- CaLaCuSe3 (#11): HSE06 average distance between La and its 6 nearest neighbours 2.989 Å